Formula; Space group; System; Functional; Surface formation energy [J/m2]
AlF3H2Rb2; Cmmm; (110) surface plane; DFT-r2SCAN; 0.27